First-principles data

crystal  space group  method  plasma energy [eV]  square root of the mean-square Fermi velocity [×10⁵ m/s]  ρ·λ [×10⁻¹⁶ Ω m²]  lowest plasma frequency ωp [eV]  largest intraband plasma frequency [eV]  resistivity × MFP along the best axis [×10⁻¹⁶ Ω m²]
tetragonal Pt3CaSi  I4mm, no. 107  DFT (r2SCAN)  3.18  5.74  31.4  3.16  3.22  29.5